Computed values

| crystal | system | theory | remark | relative energy vs. surface Si [eV] |
|---|---|---|---|---|
| subsurface interstitial Si under the Al-terminated Al3Ta(110) surface | 1.4 Si atoms/nm², most stable site 2.15 to 5 Å deep | rev-vdW-DF2 | this method missed its lab check on pure metals; metastable, as a structure with a displaced host atom lies over 1 eV lower; reference state: metastable, as a structure with a displaced host atom lies lower | 2.62 |